[hybrid DFT (HSE06)] VOBr, Cl substituting for O in a sheet, 25% Cl: net μ_spin per cell = 9 Bohr magnetons, largest atomic spin magnetic moment = 1.978 Bohr magnetons
[RPBE] tetragonal cesium lead iodide (CsPbI3) (I4/mcm), S_I (4-fold site), 16.7% S-doped (remark: doubtful): net μ_spin per cell = 0.180 Bohr magnetons, largest atomic spin magnetic moment = 0.039 Bohr magnetons
[LAK] Ba4In2S5Te2 (P4/mbm), neutral In vacancy, 26-atom cell: net μ_spin per cell = 3 Bohr magnetons, largest atomic spin magnetic moment = 0.432 Bohr magnetons
[DFT (PBE)] ScInAl2O6 (R3), Zn substituting for Sc, 1 in 4: net μ_spin per cell = 1 Bohr magnetons, largest atomic spin magnetic moment = 0.108 Bohr magnetons